Calculated properties

crystal  space group  case  theory  ionisation energy [eV]
(001) ordered AgInSe$_{0.5}$S$_{1.5}$ surface  C2  Ag termination above Se, from the bulk band edges  HSE06  6.05